[GGA-PBEsol] Rb2Al2PbSn intermetallic (space group #99), shear strain of +4.5% between the [110] and [001] directions (remark: doubtful): DOS near E_F (about ±0.2 eV) = 0.173 states/eV per atom
[GGA-PBEsol] PbTi2SnO6 (space group Amm2), -1.5% uniaxial strain along [100] (remark: doubtful): conduction-band effective mass = 1.12 m₀